SrCaMg(BO3)2 in Cm, monoclinic
functional: hybrid DFT (HSE06)
V/N: 10.9 Å^3/atom